DFT results

formula & space group & system & theory & remark & result \\
\hline
Zr2Lu2O7 & #12 & (110) slab, 5.4 Å film & HSE06 & - & computed band gap 4.8 eV \\
BiCo3La3 & #176 & (0001) slab, 10.6 Å film & r2SCAN & - & mean distance to the nearest neighbour 2.588 Å; distance between the film's outermost nuclei 9.116 Å; shortest distance between two atoms 2.253 Å \\
Rh6YSi4 & #187 & neutral v_Rh (4-fold site), 33-atom cell & r2SCAN-L & - & density of states within about 0.4 eV of the Fermi level 0.377 states/eV per atom \\
Ir5Ta3 & #65 & Ag_Ir (site 1 of 3), 1 in 20 & PBEsol & - & substitution energy 1.8 eV \\
Sn4Hf5 & #193 & neutral v_Sn (8-fold site), 36-atom cell & r2SCAN+SOC & - & density of states within about 0.4 eV of the Fermi level 0.522 states/eV per atom \\
Ge3C2 & #44 & (110) slab, 11.4 Å film & r2SCAN+SOC & doubtful: it includes the strain energy of another functional's geometry & surface energy 1.7 J/m² \\
CoIrGe2 & #123 & - & PET-OMat-S (machine-learned potential) & without LO-TO splitting & top optical phonon 233 cm⁻¹ \\
Al2In5NP6 & #8 & Cd_In (site 1 of 5), 10% Cd & r2SCAN & - & lattice constant a 17.48 Å; lattice constant b 3.954 Å; lattice constant c 9.852 Å; mean distance from the doped site to its 4 nearest neighbours 2.479 Å; change in volume per atom 0.114 % \\
Y2RuIr3Si4 & C222 & In substituting for Si (site 2 of 3), 1 in 12 & PBEsol & - & density of states within about 0.4 eV of the Fermi level 0.494 states/eV per atom \\
Mg3Sr4 & - & (110) thin film, about 9 Å thick & r2SCAN & - & density of states within about 0.2 eV of the Fermi level 0.868 states/eV per atom \\
Al8Co4Sc & #139 & neutral Al_Co, 26-atom cell, from the pure elements & r2SCAN & - & defect formation energy 0.7 eV \\
Au3Ca2Sr & #123 & (101) slab, 13.8 Å film & WC & - & surface energy 1.2 J/m² \\